NaNbS₂ (P6₃/mmc, hexagonal) | r²SCAN+rVV10 | electron density-of-states effective mass: 2.09 m_e | effective electron mass mn* in the direction of lowest mass: 0.45 m_e | heaviest principal electron mass: 0.78 m_e | CB to CB+1 separation ΔE at the CBM k-point: 0.77 eV | m*_DOS,h: 0.66 m_e | minimum eigenvalue of the hole effective-mass tensor: 0.51 m_e
ScBeSi (P6̄m2, hexagonal) | isotropic Eliashberg theory in PBEsol | isotropic Migdal–Eliashberg critical temperature: 0.0 K
NaSbF₆ (sodium hexafluoroantimonate) (R3̄, rhombohedral) | r²SCAN, of the electrons alone, at long wavelengths | RI: 1.364 | linear birefringence: 0.004
YNbO₄ (yttrium niobate) (I4₁/amd, tetragonal) | r2SCAN | heat of formation: -3.34 eV atom⁻¹
Sr₄SnW₂O₁₂ (R3̄, rhombohedral) | r2SCAN | V/N: 13.0 Å^3/atom
Li₂MgSiSe₄ (I4̄, tetragonal) | HSE06 | theoretical lowest direct bandgap: 3.88 eV
RbLiCl2 (P4/nmm) | HSE06 | theoretical lowest direct bandgap: 6.71 eV
CaBeAl₃ (I4mm, tetragonal) | r2SCAN | lowest principal value of ρe-ph at 300 K from the r2SCAN functional: 6.79 uOhm cm | resistivity anisotropy ρ_max/ρ_min (r2SCAN): 4.52 | electrical resistivity due to phonon scattering at 77 K, calculated with Ziman's formula and the r2SCAN functional: 0.74 uOhm cm | relative temperature coefficient of the electron-phonon resistivity, d(ln ρ)/dT, at 300 K: 0.42 % per K | electron transport lifetime τtr at 300 K (Drude model, r2SCAN): 22.9 fs | ħω_p (r²SCAN): 4.83 eV
Au₃N (gold(I) nitride) (Pm3̄m, cubic) | r2SCAN | theoretical bandgap energy: 0.43 eV
Pd₂As (C2/c, monoclinic) | PBEsol | heat of formation: -0.37 eV atom⁻¹
NaOH·H₂O (Cc, monoclinic) | r2SCAN | static k value: 5.4
Al₂WO₆ (P3̄1m, trigonal) | r²SCAN, of the electrons alone, at long wavelengths | RI: 2.200 | linear birefringence: 0.161